Simulation summary

- wurtzite aluminum nitride (#186), oxygen-germanium pair (O_N–Ge_Al), charge -2, Cs symmetry, atom: the defect's O, with 3 Al as neighbours: PBEsol at r2SCAN's lattice largest wavenumber from the one-atom partial Hessian (rest of the 72-site supercell frozen, one k-point) 612 cm⁻¹
- Cu-doped (11-21)[1-100] symmetric tilt GB in hcp Ru, one solute per 0.84 nm² of boundary area: DFT-r2SCAN (remark: only its sign was checked against measurements; the host has moments that may be an artifact) Rice-Wang change in cleavage work per impurity atom (negative when embrittling), impurity at its minimum-energy site on either cleaved surface -0.89 eV, areal change in separation energy caused by the solute, for the most favorable site on either fracture surface -0.17 J/m2
- gaseous CuO2, name: copper dioxide: ωB97X-D3(BJ) (remark: a ground state's spin is unsure) Cu Hirshfeld charge 0.57 e, Hirshfeld charge on each O atom -0.28 e, Cu Hirshfeld spin population 0.60, per-atom O Hirshfeld spin population 1.2
- interstitial Mo atom located within the sheet of suspended single-layer Janus 2H-MoSSe: dielectric-dependent range-separated hybrid r2SCAN charge state with the lowest formation energy at midgap EF 0.00 e, most positive thermodynamically stable charge 1 e, lowest stable charge state -1 e
- substitutional Fe on the Al site at the 180° domain wall lying in the (10-10) plane of wurtzite AlN, zigzag IDB* wall, defect charge q = 0, A_wall = 93 Å² per defect, flat-wall switching path: PBEsol on r2SCAN+rVV10 geometries (remark: not checked against measurements) easier-direction activation barrier for a domain-wall step across the defect 2.742 eV, activation energy for the domain wall to step through the defect (harder direction) 2.824 eV, largest overall uphill energy for the domain wall to get past the defect, easier of the two directions 2.927 eV, maximum cumulative energy rise as the domain wall passes the defect, harder direction 2.946 eV, clean-wall barrier for an equal wall area 2.868 eV
- substitutional Cl on Si sites at the MoSi2(110)/TaN(0001) interface (tetragonal MoSi2, Ta-terminated WC-type TaN), solute coverage 1 atom per 0.71 nm², 4:9 coincidence cell, 0.1° rotation, TaN strained 2.8% and 2.5%: DFT-r2SCAN (remark: this method missed its lab check; an idealized interface, with no sites tried inside the TaN; the host has moments that may be an artifact; the conductor would break within itself first) Rice-Wang change in cleavage work per impurity atom (negative when embrittling), impurity left on the MoSi2 side of the cleaved interface -3.63 eV, shift in the work of separation per unit interface area due to segregation, for cleavage leaving the solute on MoSi2 -0.82 J/m2
- Si32C16O48H32 model of organosilicate glass (SiCOH) in which one bridge in four is CH2, reaction Si-C + H2 → Si-H + H-C of one molecule with one Si-C bond, one bond chosen as representative, 1.88 Å long, coordination 2 O + 2 C at the attacked Si and 2 H + 2 Si at the leaving C, angles to the bond at that C 107°, 108°, 118°: r2SCAN+rVV10 (remark: this method missed its lab check on reaction energies; the glass is a bond-switching model) energy of reaction from the separated gas molecule and glass, negative when energetically favored 0.39 eV
- ferroelectric o-phase (Pca21) Hf0.5Zr0.5O2 (111) layer between two grounded Mo-terminated MoN (0001) contacts, 6 cation planes thick, ordered alloy, NiAs-type MoN strained to fit the film, abrupt single-domain model, polarization counted from cubic fluorite, planes counted from the interface that the polarization points away from: r2SCAN+rVV10 (remark: not checked against measurements; the electrode is strained by up to 5.4%) avg. cation Bader charge, cation plane no. 1 2.50 e, avg. cation Bader charge, cation plane no. 2 2.67 e, avg. cation Bader charge, cation plane no. 3 2.67 e, avg. cation Bader charge, cation plane no. 4 2.67 e, avg. cation Bader charge, cation plane no. 5 2.67 e, avg. cation Bader charge, cation plane no. 6 2.39 e
- ruthenium aluminide (#221), surface step with line direction [1-11] on the (110) plane, unreconstructed, monatomic step, from vicinal (6 5 -1), terrace width 13.4 Å: DFT-PBEsol (remark: the same calculation in r2SCAN+rVV10 missed its lab check) formation energy per step-edge period 818 meV, ledge energy per unit length 158.6 meV/Å
- amorphous Ta2O5 with 4.7 OH per nm², reaction HfCp(NMe2)3 → Hf(C5H5)(NMe2)2* + NMe2* (HfCp(NMe2)3 = (cyclopentadienyl)tris(dimethylamido)hafnium), 1.27 nm² cell: r2SCAN+rVV10 (remark: one patch of a glass that a learned potential made; the slab has a lower form) QTAIM charge of the reacting Ta atom at the transition state 2.97 e, QTAIM charge of the reacting O atom at the transition state -1.28 e, QTAIM charge of the reacting Hf atom at the transition state 2.40 e, QTAIM charge of the reacting N atom at the transition state -1.25 e
- Si-substituted HfO2 with the tetragonal P42/nmc structure and an Si cation fraction of 6.25%, εxx = εyy = +2% referred to the polar phase's (001) plane, this phase's own lowest-energy orientation, one SQS realization, Hf30Si2O64: r2SCAN+rVV10 (remark: the tetragonal cell is distorted, and is tetragonal only on average) average Born effective charge of Si 3.92 e, average Born effective charge of Hf 5.10 e, average Born effective charge of O -2.51 e
- SnF3⁺ formation from gas-phase SnF3Cl (e⁻ + SnF3Cl → SnF3⁺ + Cl + 2e⁻): CCSD(T)//ωB97X-D3(BJ) (remark: not checked against measurements) thermodynamic threshold (T = 0 K) 13.72 eV
- Hf-doped BaTiO3 perovskite (2 Hf replacing Ti per 8 f.u.), SG Cm, 1 SQS, stress = 0, pseudocubic a ≤ b ≤ c: DFT (LDA) (remark: the same calculation in r2SCAN+rVV10 missed its lab check; the cell is polar, so this may be a frozen ferroelectric's response) polar soft-mode frequency ωSM along a 164 cm⁻¹, soft TO mode frequency for E ∥ b 164 cm⁻¹, soft-mode frequency (E ∥ c) 161 cm⁻¹, soft-mode dielectric strength normalised to the sum over all polar phonons (E ∥ a) 0.15, soft-mode dielectric strength normalised to the sum over all polar phonons (E ∥ b) 0.15, relative contribution of the soft mode to the lattice dielectric constant along c 0.33
- P–Mo pair (neutral atoms, isolated), most stable electronic state found, plus sign indicates excess positive charge on the Mo side: scalar-relativistic r2SCAN dipole moment at a separation of 0.2 Å 1.48 D, dipole moment at a separation of 0.25 Å 0.49 D, dipole moment at a separation of 0.3 Å -0.40 D, dipole moment at a separation of 0.35 Å -1.11 D, dipole moment at a separation of 0.4 Å -0.38 D, dipole moment at a separation of 0.45 Å -0.24 D
- the gas-phase dissociative ionization e⁻ + ZrMe(OMe) → Zr(OMe)⁺ + CH3 + 2 e⁻: CCSD(T)//ωB97X-D3(BJ) (remark: not checked against measurements; a ground state's spin is unsure) thermodynamic threshold (T = 0 K) 8.74 eV
- Pca2₁ HfO2 with 6.25% Al on cation sites, compensated by vacancies on 1.56% of O sites, (001) thin film under 0% epitaxial strain, equal biaxial, one Hf30Al2O63 SQS supercell, single-domain, Cartesian 1 along the longest lattice vector of the polar cell, 3 along +P with fluorite as the zero of polarization: DFT-r2SCAN (remark: not checked against measurements) stiffness coefficient C44 77 GPa, stiffness coefficient C55 62 GPa, stiffness coefficient C66 102 GPa
- appearance of Br⁺ from gaseous SO2Br2 under electron impact (co-products: SO2Br + 2 e⁻): ωB97M-V//ωB97X-D3(BJ) (remark: not checked against measurements) thermodynamic threshold (T = 0 K) 13.46 eV
- Pca2₁ Hf0.5Zr0.5O2 with 12.5% Y on cation sites, compensated by vacancies on 3.12% of O sites, (001) thin film under 0% biaxial strain, one quasirandom Hf14Zr14Y4O62 supercell: DFT-r2SCAN (remark: not checked against measurements) average clamped static dielectric constant 24.4, out-of-plane static relative permittivity of the film, strain-clamped 28.0, average high-frequency dielectric constant ε∞ 4.70, κ along the long axis a (static, fixed strain) 20.6, b-axis static k value at fixed strain 24.7, low-frequency dielectric constant along [001], the polar axis, at constant strain 28.0
- the reaction NH3* + Cl* → NH2* + HCl* on Mo/N-terminated β-Mo2N(001): RPBE//rev-vdW-DF2 (remark: not checked against measurements; the program warned about an electronic state) reaction energy with each species adsorbed separately 1.74 eV
- Si-terminated fluorite NiSi2(111) / 7 atomic planes of N-terminated rock-salt TiN(111) / Si-terminated fluorite NiSi2(111) junction, stack listed bottom to top, 7:12:7 surface unit cells, maximum strain 1.9%, twist between close-packed rows of successive crystals 11° then 11°, leads aligned: LAK + Landauer transport (remark: the same calculation in r2SCAN missed its lab check on sharp joins of pure metals; an idealized interface) area-specific resistance 3.78 fΩ m², average probability of electron reflection 66.7 %, G/A (Landauer) 0.1762 ×10¹⁵ S/m²
- gas-phase EI fragmentation pathway Sn(SH)2 + e⁻ → [Sn(SH)]⁺ + SH + 2e⁻: r2SCAN-D4//ωB97X-D3(BJ) (remark: not checked against measurements) thermodynamic threshold (T = 0 K) 10.21 eV
- amorphous HfO2 with 6.7 OH per nm², reaction O-H* + HfCp(NMe2)3 → O-Hf(C5H5)(NMe2)2* + HNMe2 (HfCp(NMe2)3 = (cyclopentadienyl)tris(dimethylamido)hafnium) at a full inhibitor layer of aniline (bound by aniline + OH* → C6H6N* + H2O; 4.2 per nm²), less one molecule per cell,, 1.19 nm² cell, gas at 10 Pa: transition-state theory on ωB97M-V//r2SCAN+rVV10 (remark: not checked against measurements; a surface atom is drawn up, over an unknown barrier; an unconfirmed saddle; one patch of a glass that a learned potential made; with estimated vibrations) Arrhenius activation energy referenced to the adsorbed state at 250 °C 1.66 eV, decadic logarithm of the rate coefficient in s⁻¹ for reaction out of the adsorbed state at 250 °C -5.8, lg(k_rev/s⁻¹), T = 250 °C 9.3, log10 of the probability of reaction per gas-surface collision at 250 °C -16.9
- amorphous phase of InGaZnO4 (3 K/ps quench), O atom (bonded to 1 In and 2 Ga; 3.10 Å from the defect) at an O vacancy (charge +2; the missing O was bonded to 1 In, 1 Ga and 1 Zn; nearest metals Zn at 2.3 Å, Zn at 2.8 Å, Ga at 3.0 Å, Ga at 3.0 Å and In at 3.2 Å): HSE06 on r2SCAN geometries (remark: such values missed their lab check; a learned potential made the glass) ¹⁷O NMR quadrupolar coupling parameter C_Q 5.44 MHz
- the reaction TiI* → Ti* + I* on Si-terminated TiSi(210) (axes b < c < a): optB88-vdW//rev-vdW-DF2 (remark: the same calculation in rev-vdW-DF2 missed its lab check; the top lies below the separated reactants or products) transition-state energy relative to the adsorbed reactant 0.96 eV
- mixed OH- and H-terminated Si(100)-(2×1), one of each on every dimer, OH all on one side of the dimer row, reaction O-H* + SiMe3(NMe2) → O-SiMe3* + HNMe2 (first ligand exchange), surface cell area 1.18 nm²: HSE06-D3(BJ)//r2SCAN+rVV10 (remark: not checked against measurements) E_ads before reaction (negative = bound) -0.85 eV, energy of reaction between isolated reactants and isolated products -1.04 eV, ΔE_rxn from the separated reactants to the adsorbed products, prior to desorption -1.36 eV, ΔE_des of the gaseous product 0.33 eV
- gas-phase dissociative electron attachment e⁻ + TeCl(NMe2) → TeCl⁻ + NMe2: ωB97M-V//ωB97X-D3(BJ) (remark: not checked against measurements) thermodynamic threshold (T = 0 K) -0.38 eV
- Cd dissolved interstitially in a-SiCN:H with 39% H, EF − E_VBM = Eg/2: DFT-r2SCAN (remark: not checked against measurements; the glass is a bond-switching model; no lower charge was tried) preferred charge state 0.00 e
- TiCl4/m-ZrO2(-111) adsorption system, fluorinated surface with 18.0 fluorine atoms/nm², molecularly adsorbed at 0.75 per nm²: RPBE-D3//r2SCAN+rVV10 (remark: not checked against measurements; partly dissociated, with a bond stretched by over 18%; the surface is metastable, as it has a lower form; a bond of the surface opens) E_ads (negative for stable adsorption) -0.39 eV
- SiMe3(OMe) adsorbed on amorphous SiO2 with 4.1 F per nm², molecularly adsorbed at 0.69 per nm²: ωB97M-V//r2SCAN+rVV10 (remark: not checked against measurements; one small patch, and a learned potential made the glass; the surface is metastable, as it has a lower form) E_ads (negative for stable adsorption) -0.76 eV
- the first intermediate in the aqueous cleavage of the Si-H bond of Si(GeH3)(OH)2-H (a cluster model of SiGe) by F⁻, 3 further explicit waters, etchant at 1 mol/L, associative path; at this point: adduct: ωB97M-V/SMD//B3LYP-D4 Si–H(leaving group) Wiberg bond index 0.82, partial charge on the central Si from IAO population analysis 1.38 e, leaving-hydrogen IAO charge -0.23 e, WBI of the newly formed Si–F bond 0.42
- B2 adspecies on the Si termination of NiSi2(111): rev-vdW-DF2 minimum bond length from adsorbed-species boron to surface silicon 1.92 Å, minimum bond length from adsorbed-species boron to surface nickel 2.22 Å, d_B–B of the adsorbed species 1.55 Å
- gas-phase dissociative electron attachment e⁻ + Ni(CO)2(CNMe) → Ni(CO)2⁻ + CNMe, CNMe: methyl isocyanide: ωB97M-V//ωB97X-D3(BJ) (remark: not checked against measurements; the double hybrid and the other functionals disagree) thermodynamic threshold (T = 0 K) 0.97 eV